{"formula": "Tl₂PdAs₄Se₆S₂", "sg": "C2/m, monoclinic", "case": "(010) facet", "xc": "r2SCAN+rVV10", "remark": "perhaps lowered by a distortion", "surface energy [J/m2]": 0.3}